Calculated properties

We ran DFT-r2SCAN on Sc8C3OSe3 [R-3m] and found that its states at the Fermi level is 0.38 per eV per atom.
When Bi2Y3Sb [P-3m1] is calculated with r2SCAN+rVV10, the states at the Fermi level is 0.12 per eV per atom.
When LaIr2In5 [Immm] is calculated with DFT-r2SCAN, the states at the Fermi level is 0.45 per eV per atom.
When Mn2CaSbO4 [C2/c] is calculated with r2SCAN+U, the states at the Fermi level is 0.055 per eV per atom.
We ran DFT-r2SCAN on Sn8PdLa4 [Pmm2] and found that its states at the Fermi level is 0.37 per eV per atom.
We ran DFT-r2SCAN on La2Pt4Ge3Bi [P-4m2] and found that its states at the Fermi level is 0.56 per eV per atom.
We ran DFT-r2SCAN on Cr23C6-type Co23B6 and found that its states at the Fermi level is 0.78 per eV per atom.
We ran r2SCAN+rVV10 on La5As4Te [Immm] and found that its states at the Fermi level is 0.23 per eV per atom.